DFT results

Calculations on KVWO6 (Cc) with r²SCAN yield a r2SCAN high-frequency relative permittivity of 4.59. Calculations on Ga3AsS3 (P63mc) with r²SCAN yield a r2SCAN high-frequency relative permittivity of 7.03. With r²SCAN, we obtain for CuAlSi2P4 (I-4) a r2SCAN high-frequency relative permittivity of 10.42. With r²SCAN, we obtain for wurtzite carborundum a r2SCAN high-frequency relative permittivity of 6.59. As measured, SiC (P63mc) has an electronic permittivity of 6.84 (2H, along c).